Calculated properties

compound	symmetry	functional	energy of formation [eV per atom]	measured
Ti3RuIr2	P4/mmm, No. 123	DFT (r2SCAN)	-0.87	-
SrPdAuAs2	P4/nmm	DFT (r2SCAN)	-0.72	-
LaYPd2As2	P-3m1, No. 164	DFT (r2SCAN)	-1.35	-
YNi5Sn2	Immm, No. 71	DFT (r2SCAN)	-0.21	-
Ag8Ge	I4/mmm	DFT (r2SCAN)	0.06	-
C15 LaNi2	Fd-3m	DFT (r2SCAN)	-0.25	LaNi2 (phase not stated): formation enthalpy -59.9 kJ/mol, or -0.207 eV/atom
SrLa2PuAs4	P2/m	r2SCAN+rVV10	-1.54	-
MnInF3	Pm-3m	r2SCAN+U	-2.46	-